ZrTiAs(110) surface (space group I4/mmm) | DFT-r2SCAN | work function 3.69 eV
Zr4Zn3(10-12) surface (space group P6/mmm) | DFT-r2SCAN | work function 3.84 eV